DFT results

[r2SCAN+rVV10] AsH3/anatase-TiO2(101), clean surface, coverage 0.86 per nm², intact: shortest bond from adsorbate As to surface Ti = 2.90 Å, largest change in As-H bond length on adsorption = -0.015 Å